First-principles data

When Sn_Ga-Li_Ga in wurtzite GaN (charge state -1) is calculated with r2SCAN (remark: such values missed their lab check), the initial-state shift in N 1s core-electron binding energy (ΔCEBE) from its perfect-crystal value, for a single atom 1.3 Å from the defect center is -0.89 eV, the initial-state shift in N 1s core-electron binding energy (ΔCEBE) from its perfect-crystal value, for a single atom 2.1 Å from the defect center is -1.29 eV, the initial-state chemical shift of the N 1s binding energy with respect to the defect-free host, averaged over 2 atoms located 2.6 Å from the center of the defect is 0.06 eV, the initial-state chemical shift of the N 1s binding energy with respect to the defect-free host, averaged over 2 atoms located 3.1 Å from the center of the defect is -1.54 eV and the initial-state shift in N 1s core-electron binding energy (ΔCEBE) from its perfect-crystal value, for a single atom 3.5 Å from the defect center is 0.05 eV.